First-principles data

crystal	space group	method	remark	direction-averaged hole mass m_h (harmonic mean) [mₑ]
cubic CsLi3Br4	#221	LDA	doubtful	0.671